First-principles data

When the band of the O-H stretch of hydrogen-bonded OH bonded to Ru and Si (one mode per cell) at the reacting site before the step O-H* + O-Ru(C5H5)* → (O)2Ru* + CpH (earlier: RuCp2 binds at O-H and loses Cp as CpH) on amorphous SiO<sub>2</sub> surface carrying 4.1 × 10¹⁴ OH/cm² (slab model with a cell area of 1.5 nm²) is calculated with PBEsol (remark: not checked against measurements; one small patch, and a learned potential made the glass), the IR band intensity per simulation cell (electric field along the surface normal) is 2.4 km/mol.